Computed values

Crystal & Symmetry & Case & Theory & Result \\
\hline
C12H10Cl2HgN2O4 & P-1, triclinic & holes & r2SCAN + spin-orbit coupling & Seebeck coefficient at 300 K (doping 1e+18 per cm³) 640 μV/K; Seebeck coefficient at 300 K (doping 1e+19 per cm³) 441 μV/K; Seebeck coefficient at 300 K (doping 1e+20 per cm³) 239 μV/K; Seebeck coefficient at 300 K (doping 1e+21 per cm³) 38 μV/K \\
BiCuO2 & C2/m, monoclinic & CB electrons & HSE06 + spin-orbit coupling & Seebeck coefficient at 300 K (doping 1e+18 per cm³) -391 μV/K; Seebeck coefficient at 300 K (doping 1e+19 per cm³) -202 μV/K; Seebeck coefficient at 300 K (doping 1e+20 per cm³) -63 μV/K \\